DFT results

Task: estimate the PET-OMat-S (machine-learned potential) result for Sc$_5$S$_6$ in C2/m.
Answer: cell volume per atom 19.1 A^3/atom

Task: estimate the SevenNet-l3i5 (machine-learned potential) result for KAu2PSe4 in I222.
Answer: cell volume per atom 29.6 A^3/atom